compound	space group	case	theory	result
WNb2MnLi4O12	P1	-	r2SCAN	maximum magnetic moment on an individual atom 2.48 μ_B; spontaneous magnetization 0.00 T; lowest energy among non-FM spin configurations, referenced to FM -6 meV per magnetic atom
LiCuIn2Te4 (lithium copper indium telluride)	I-4	-	r²SCAN with spin-orbit coupling	split-off energy Δ_0 at the VBM in r²SCAN 0.564 eV; r2SCAN spin splitting at the valence band maximum 0.000 meV; CBM spin splitting (r2SCAN) 0.000 meV; r2SCAN k-linear spin-splitting coefficient at the CBM 0.10 eV Å; r2SCAN Rashba fraction of the CBM spin texture 0.00 %
Bi2MgS4 (bismuth magnesium sulfide)	R-3m	neutral sulfur vacancy	HSE06+D3	ΔM_tot per vacancy 0.00 μ_B
ZnO (zinc oxide)	-	-	DD-RSH-CAM with spin-orbit coupling	calculated lowest direct band-to-band transition energy minus band gap in DD-RSH-CAM 0.00 eV